Ti-site-substituted SrTiO3 in the perovskite structure (1 Zr per 8 f.u.), stress-free by r2SCAN+rVV10 (remark: not checked against measurements) → energy relative to 0.875 perovskite SrTiO3 + 0.125 perovskite SrZrO3 44.7 meV per formula unit